Calculated properties

CaLa2PdO6 (P21/c) by DFT (r2SCAN) → isochoric specific heat at 298 K 0.388 J/(g K)
Y2NiCoO6 (P21/c) by r2SCAN+U → isochoric specific heat at 298 K 0.494 J/(g K)
As1 Ba2 Bi1 Ca2 O1 (I4mm) by r2SCAN+rVV10 → isochoric specific heat at 298 K 0.253 J/(g K)
quadruple perovskite DyCu3Fe4O12 (Im-3) by r2SCAN+U → isochoric specific heat at 298 K 0.494 J/(g K)
HoAlO3 (Pnma) by DFT (r2SCAN) → isochoric specific heat at 298 K 0.375 J/(g K)
LiFe(PO4)(OH) (P-1) by r2SCAN+U → isochoric specific heat at 298 K 0.803 J/(g K)
Ba4Mn3O7(BO3) (Amm2) by r2SCAN+U → isochoric specific heat at 298 K 0.403 J/(g K)
yttrium iron fluoride (YFeF5) (C2/c) by r2SCAN+U → isochoric specific heat at 298 K 0.631 J/(g K)
strontium cobalt scandium oxide (Sr3CoScO6) (R-3c) by r2SCAN+U → isochoric specific heat at 298 K 0.475 J/(g K)
chalcopyrite-type LiPN2 by DFT (r2SCAN) → isochoric specific heat at 298 K 0.862 J/(g K)
layered perovskite calcium pyroniobate (P21) by DFT (r2SCAN) → isochoric specific heat at 298 K 0.561 J/(g K)
K5AgBi2 intermetallic (R-3m) by r2SCAN+rVV10 → isochoric specific heat at 298 K 0.272 J/(g K)
Fe(N2H5)2(SO4)2 (P-1) by r2SCAN+U+rVV10 → isochoric specific heat at 298 K 0.896 J/(g K)
Ag1 F1 Mo1 O3 (P21/m) by DFT (r2SCAN) → isochoric specific heat at 298 K 0.439 J/(g K)
cesium gold tin sulfide (Cs2Au2SnS4) (Fddd) by r2SCAN+rVV10 → isochoric specific heat at 298 K 0.231 J/(g K)
InGaTeO6 (P-31c) by DFT (r2SCAN) → isochoric specific heat at 298 K 0.399 J/(g K)